Computed values

Compound  System  Theory  Remark  Result
bare monoclinic HfO2(-111)  ordered monolayer of the sulfonic acid C8H18O3S (R-SO3H → RSO3* + H*, R = octyl, H* on a surface anion), 2.29 molecules per nm², 1 per cell  r²SCAN+rVV10 on rev-vdW-DF2 geometries  not checked against measurements  reaction energy per molecule (from the uncoated surface and the gas, negative if favourable) -4.07 eV
bare α-Al2O3(0001)  ordered monolayer of the phosphonic acid C6H7O3P (R-PO(OH)2 → RPO3H* + H*, R = phenyl, H* on a surface anion), 3.41 molecules per nm², 2 per cell  r²SCAN+rVV10 on rev-vdW-DF2 geometries  not checked against measurements; protons moved, so the layer isn't quite the equation's product; includes a rearrangement of the surface  reaction energy per molecule (from the uncoated surface and the gas, negative if favourable) -4.15 eV
clean Cu(100) single-crystal surface  ordered monolayer of the phosphonic acid C6H7O3P (R-PO(OH)2 → RPO3* + H2, R = phenyl), 2-molecule cell, 3.94 molecules/nm²  rev-vdW-DF2  not checked against measurements  reaction energy per molecule (from the uncoated surface and the gas, negative if favourable) -1.59 eV; reaction energy per area (from the uncoated surface and the gas, negative if favourable) -6.3 eV/nm²; work function of the uncoated surface 4.82 eV
bare (101) surface of anatase TiO2  ordered monolayer of the phosphonic acid C18H39O3P (R-PO(OH)2 → RPO3H* + H*, R = octadecyl, H* on a surface anion), 2-molecule cell, 3.45 molecules/nm²  rev-vdW-DF2  not checked against measurements  reaction energy per molecule (from the uncoated surface and the gas, negative if favourable) -3.59 eV; reaction energy per area (from the uncoated surface and the gas, negative if favourable) -12.4 eV/nm²
clean W(110) single-crystal surface  ordered monolayer of the phosphonic acid C6H6F9O3P (R-PO(OH)2 → RPO3H* + ½ H2, R = 1H,1H,2H,2H-perfluorohexyl), 1-molecule cell, 2.83 molecules/nm²  r²SCAN+rVV10 on rev-vdW-DF2 geometries  not checked against measurements  reaction energy per molecule (from the uncoated surface and the gas, negative if favourable) -3.11 eV; work function of the uncoated surface 5.03 eV
clean Ag(111) single-crystal surface  ordered monolayer of the carboxylic acid C5H10O2 (R-COOH → RCOO* + ½ H2, R = butyl), 2-molecule cell, 5.56 molecules/nm²  r²SCAN+rVV10 on rev-vdW-DF2 geometries  not checked against measurements  reaction energy per molecule (from the uncoated surface and the gas, negative if favourable) -0.78 eV; work function of the uncoated surface 4.53 eV
clean Mo(110) single-crystal surface  ordered monolayer of the alkyne C20H38 (R-C≡CH → RCC* + ½ H2, R = octadecyl), 2-molecule cell, 4.09 molecules/nm²  optB88-vdW on rev-vdW-DF2 geometries  not checked against measurements  reaction energy per molecule (from the uncoated surface and the gas, negative if favourable) -5.23 eV
unmodified TiN (100) surface  ordered monolayer of the phosphonic acid C6H7O3P (R-PO(OH)2 → RPO3H* + ½ H2, R = phenyl), 1-molecule cell, 3.74 molecules/nm²  optB88-vdW on rev-vdW-DF2 geometries  not checked against measurements  reaction energy per molecule (from the uncoated surface and the gas, negative if favourable) -3.71 eV